Simulation summary

Q: What does harmonic transition-state theory on r2SCAN+rVV10//rev-vdW-DF2 give for bond scission in SiI3N(CH3)2* giving N(CH3)2* and SiI3* on C49-TiSi2(021) terminated by Si atoms (lattice constants a < c < b) (remark: the same calculation in rev-vdW-DF2 missed its lab check on barriers; the surface itself rearranges; an adsorbate has partly split; only an estimate, as no saddle converged)?
A: The lg(k_rev/s⁻¹) at 300 °C, site-normalised, unit coverages is -9.1.

Q: What does harmonic transition-state theory on RPBE//rev-vdW-DF2 give for the dissociation of adsorbed CH2CH2I into adsorbed CH2ICH and H on Ru(0001) (remark: only an estimate, as no saddle converged; a reactant or product has no intact minimum)?
A: The lg(k_rev/s⁻¹) at 300 °C, site-normalised, unit coverages is 10.1.

Task: estimate the harmonic transition-state theory on RPBE//rev-vdW-DF2 result for the reaction Al(CH3CH(CH2)CH3)3Cl* + Ta(CH3)3Cl* → Al(CH3CH(CH2)CH3)2Cl* + Ta(CH3CH(CH2)CH3)(CH3)3Cl* on Al-terminated Al3Ta(110) (remark: a pose with a barely broken bond is lower).
Answer: lg(k_rev/s⁻¹) at 300 °C, site-normalised, unit coverages -3.0

Task: estimate the harmonic transition-state theory on r2SCAN+rVV10//rev-vdW-DF2 result for the reaction NbI5* + SiH3* → NbI4* + SiH3I* on the Si-terminated NbSi2(10-12) surface (remark: the same calculation in rev-vdW-DF2 missed its lab check on barriers; the surface itself rearranges; only an estimate, as no saddle converged).
Answer: lg(k_rev/s⁻¹) at 300 °C, site-normalised, unit coverages 1.5

Task: estimate the harmonic transition-state theory on RPBE//rev-vdW-DF2 result for the reaction of adsorbed Al(CH3)3 with adsorbed TiI4 to give adsorbed Al(CH3)3I and adsorbed TiI3 on Al-terminated γ-TiAl(110) (remark: may include the slab's own magnetism; the saddle is only one stage's, and another may be higher; DFT didn't follow the whole path).
Answer: lg(k_rev/s⁻¹) at 300 °C, site-normalised, unit coverages 4.0

Q: What does harmonic transition-state theory on r2SCAN+rVV10//rev-vdW-DF2 give for *NH3 + *F → *NH2 + *HF on the mixed Co/Si-terminated CoSi(100) surface (remark: the same calculation in rev-vdW-DF2 missed its lab check on barriers; the energy of spin polarization is rev-vdW-DF2's; the slab's lower magnetic state isn't used)?
A: The lg(k_rev/s⁻¹) at 300 °C, site-normalised, unit coverages is 10.8.

Task: estimate the harmonic transition-state theory on rev-vdW-DF2 result for CHOH(a) → COH(a) + H(a) on the Si-terminated (112) face of the tetragonal polymorph of MoSi2 (remark: this method missed its lab check on barriers).
Answer: lg(k_rev/s⁻¹) at 300 °C, site-normalised, unit coverages 3.6

Q: What does harmonic transition-state theory on rev-vdW-DF2 give for the decomposition of adsorbed Mo(CO)3 to adsorbed Mo(CO)2 and CO over the Mo/N-terminated (001) surface of β-Mo2N (remark: this method missed its lab check on barriers; the surface itself rearranges; the saddle has no imaginary mode on a rigid slab)?
A: The lg(k_rev/s⁻¹) at 300 °C, site-normalised, unit coverages is 3.9.

Q: What does harmonic transition-state theory on RPBE//rev-vdW-DF2 give for the Langmuir–Hinshelwood step SiH4* + Cl* → SiH3* + HCl* on the (110) surface of Mo precovered with 8.9 Cl per nm² (in-plane cell area 1.12 nm²) (remark: the layer rearranges into a higher form than its reference, and a lower one may exist; a lower path, on which other bonds change too, may exist; only an estimate, as no saddle converged)?
A: The lg(k_rev/s⁻¹) at 300 °C, site-normalised, unit coverages is -3.5.

Q: What does harmonic transition-state theory on rev-vdW-DF2 give for Rh(CH3CH(CH2)CH3)F5(ad) + H(ad) → RhF5(ad) + CH3CH(CH3)CH3(ad) (RhAl(110) slab, Al/Rh termination) (remark: this method missed its lab check on barriers; only an estimate, as no saddle converged; a reactant or product has no intact minimum)?
A: The lg(k_rev/s⁻¹) at 300 °C, site-normalised, unit coverages is -13.5.

Q: What does harmonic transition-state theory on rev-vdW-DF2 give for CNH* → NH* + C* on C-precovered Rh(111) (4.0 C/nm²) (in-plane cell area 1.01 nm²) (remark: this method missed its lab check on clean surfaces' barriers; the layer rearranges into a higher form than its reference, and a lower one may exist; the barrier may be too high, as the path starts above the reactants' lowest state)?
A: The lg(k_rev/s⁻¹) at 300 °C, site-normalised, unit coverages is -0.4.

Q: What does harmonic transition-state theory on r2SCAN+rVV10//rev-vdW-DF2 give for the reaction WOBr4* → WBr4* + O* on W(110) (remark: the same calculation in rev-vdW-DF2 missed its lab check on barriers; only an estimate, as no saddle converged; a reactant or product has no intact minimum)?
A: The lg(k_rev/s⁻¹) at 300 °C, site-normalised, unit coverages is -0.3.

Task: estimate the harmonic transition-state theory on optB88-vdW//rev-vdW-DF2 result for the reaction chain-C6* → 2 CCC* on Al/Co-terminated CoAl(110) (chain-C6: a chain of bare carbon atoms) (remark: the same calculation in rev-vdW-DF2 missed its lab check on barriers; the program warned about an electronic state).
Answer: lg(k_rev/s⁻¹) at 300 °C, site-normalised, unit coverages -1.0

Q: What does harmonic transition-state theory on RPBE//rev-vdW-DF2 give for the reaction cyclo[C(CH3)CH2CH2CHCH]* → MeCpH* + H* on Sc/Si-terminated ScSi(010) (axes c < a < b) (MeCpH: 1-methylcyclopentadiene) (remark: the barrier may be too low, as DFT didn't follow the whole path)?
A: The lg(k_rev/s⁻¹) at 300 °C, site-normalised, unit coverages is 6.4.

Task: estimate the harmonic transition-state theory on optB88-vdW//rev-vdW-DF2 result for the reaction NiF2* → NiF* + F* on Ni/Si-terminated NiSi(111) (remark: the same calculation in rev-vdW-DF2 missed its lab check on barriers; a bond is so stretched that an adsorbate may be little more than its pieces; the saddle has no imaginary mode on a rigid slab; the surface itself rearranges; the barrier may be too low, as DFT didn't follow the whole path).
Answer: lg(k_rev/s⁻¹) at 300 °C, site-normalised, unit coverages 1.5

Q: What does harmonic transition-state theory on r2SCAN+rVV10//rev-vdW-DF2 give for SiFCH3(a) → SiCH3(a) + F(a) on the Si-terminated (112) face of the tetragonal polymorph of WSi2 (remark: the same calculation in rev-vdW-DF2 missed its lab check on barriers; the surface itself rearranges; a lower minimum than the products' lies just after the saddle)?
A: The lg(k_rev/s⁻¹) at 300 °C, site-normalised, unit coverages is 2.6.

Task: estimate the harmonic transition-state theory on rev-vdW-DF2 result for the elementary step NiCl2* + Si* ⟶ NiCl* + SiCl* on Ni-terminated δ-phase Ni2Si(100) (axes b < a < c) (remark: this method missed its lab check on barriers; the saddle is only one stage's, and another may be higher; DFT didn't follow the whole path).
Answer: lg(k_rev/s⁻¹) at 300 °C, site-normalised, unit coverages 10.4

Q: What does harmonic transition-state theory on rev-vdW-DF2 give for the surface reaction SiH3N(C(CH3)(NCH3))(CH3)(ads) → SiH2N(C(CH3)(NCH3))(CH3)(ads) + H(ads) on Ir(111) (remark: this method missed its lab check on barriers; it probably has a faster way to split; no saddle, as the path falls straight to the products; a reactant or product has no intact minimum; further bonds break past the saddle)?
A: The lg(k_rev/s⁻¹) at 300 °C, site-normalised, unit coverages is 11.8.

Q: What does harmonic transition-state theory on optB88-vdW//rev-vdW-DF2 give for H atom transfer from adsorbed Ru(C2H5)Cl3 to the Al-terminated RuAl(100) surface, leaving Ru(C2H4)Cl3* (remark: the same calculation in rev-vdW-DF2 missed its lab check on barriers; the program warned about an electronic state)?
A: The lg(k_rev/s⁻¹) at 300 °C, site-normalised, unit coverages is -1.1.

Q: What does harmonic transition-state theory on optB88-vdW//rev-vdW-DF2 give for the dissociation of adsorbed CH3N(CH3)CH2C(CH3)(O)O into adsorbed CH3N(CH3)CH2C(CH3)O and O on Cu(111) (remark: the same calculation in rev-vdW-DF2 missed its lab check on barriers; a lower minimum than the products' lies just after the saddle)?
A: The lg(k_rev/s⁻¹) at 300 °C, site-normalised, unit coverages is 12.4.

Q: What does harmonic transition-state theory on rev-vdW-DF2 give for O atom transfer from adsorbed MoOCl4 to the Si-terminated Mo5Si3(110) surface, leaving MoCl4* (remark: this method missed its lab check on barriers; a bond is so stretched that an adsorbate may be little more than its pieces; it probably has a faster way to split; further bonds break past the saddle)?
A: The lg(k_rev/s⁻¹) at 300 °C, site-normalised, unit coverages is 1.0.